Crystal & Symmetry & Functional & Remark & Total magnetic moment per atom [Bohr magnetons per atom] \\
\hline
Ca2Pd6Sb & Fm-3m, cubic & DFT (r2SCAN) & - & 0.00 \\
La7Ga16RuO36 & P1, triclinic & DFT (r2SCAN) & the magnetic order is undecided & 0.02 \\